{"formula": "gas-phase dissociative ionization e⁻ + Si(CH2Ph)Cl3 → SiCl3⁺ + CH2Ph + 2 e⁻", "xc": "PBE0-D3(BJ)//ωB97X-D3(BJ)", "remark": "not checked against measurements", "thermodynamic energy threshold E_thr at 0 K [eV]": 11.26}